First-principles data

When interstitial H in amorphous In2O3 (in cells of 150 atoms) (150-atom sample no. 4, Fermi level at the conduction band minimum, against ½H2) is calculated with DD-PBE0 (remark: a learned potential made the glass; not checked against measurements; includes a lasting rearrangement of the glass), the defect formation energy at the lowest-energy site (q = -1, OH beside two trapped electrons) is -0.04 eV.
When a-In-Ga-Sn-O (In:Ga:Sn = 4:1:1) containing an H_i defect (N = 155 atoms, sample 6, EF − E_CBM = 0, with respect to ½H2) is calculated with HISS (remark: a learned potential made the glass; not checked against measurements), the E_form (q = +1, most stable site) is -1.41 eV and the most-stable-site formation energy (charge -1, only hydridic H counted at -1) is 0.73 eV.
We ran r2SCAN on a-In-Hf-Zn-O (In:Hf:Zn = 3:1:2) containing an H_i defect (N = 145 atoms, sample 3, EF − E_CBM = 0, with respect to ½H2) (remark: a learned potential made the glass; not checked against measurements; includes a lasting rearrangement of the glass) and found that its defect formation energy at the lowest-energy site (q = -1, OH beside two trapped electrons) is 0.20 eV.
When interstitial H in amorphous In-Ga oxide (In:Ga = 1:5) (180-atom sample no. 3, Fermi level at the conduction band minimum, against ½H2) is calculated with HISS (remark: a learned potential made the glass; not checked against measurements), the defect formation energy at the lowest-energy site (q = -1, OH beside two trapped electrons) is 0.09 eV.
We ran HSE06 (relaxed in HSE06) on a-In-Ga-Zn-O (In:Ga:Zn = 2:3:1) containing an H_i defect (N = 174 atoms, sample 6, EF − E_CBM = 0, with respect to ½H2) (remark: a learned potential made the glass; not checked against measurements) and found that its E_form (q = +1, most stable site) is -1.07 eV.
When interstitial H in amorphous In-Ti oxide (In:Ti = 5:1) (155-atom sample no. 1, Fermi level at the conduction band minimum, against ½H2) is calculated with HSE06 (remark: a learned potential made the glass; not checked against measurements), the E_form (q = +1, most stable site) is -1.33 eV and the most-stable-site formation energy (charge -1, only hydridic H counted at -1) is 0.48 eV.
When H at an interstitial site in amorphous InGaZnO4 formed by cooling at 3 K/ps (N = 168 atoms, sample 1, EF − E_CBM = 0, with respect to ½H2) is calculated with HISS (remark: a learned potential made the glass; not checked against measurements; includes a lasting rearrangement of the glass), the defect formation energy at the lowest-energy site (q = -1, OH beside two trapped electrons) is -0.10 eV.
When oxygen vacancy in amorphous Ga–Zn–O (Ga:Zn = 1:2) (N = 156 atoms, sample 3, EF − E_CBM = 0, with respect to ½O2) is calculated with HSE06 (remark: a learned potential made the glass; not checked against measurements; corrected for the glass's own relaxation), the E_form (q = +2, most stable site) is 3.31 eV.
When V_O in amorphous In-Ga-Zn-O (In:Ga:Zn = 3:2:1 at. ratio) (N = 174 atoms, sample 6, EF − E_CBM = 0, with respect to ½O2) is calculated with HSE06 (relaxed in HSE06) (remark: a learned potential made the glass; not checked against measurements), the E_form (q = +2, most stable site) is 1.73 eV.
When V_O in amorphous In-Ga-Zn-O (In:Ga:Zn = 10:1:1 at. ratio) (N = 177 atoms, sample 7, EF − E_CBM = 0, with respect to ½O2) is calculated with HISS (remark: a learned potential made the glass; not checked against measurements), the E_form (q = +2, most stable site) is 1.98 eV.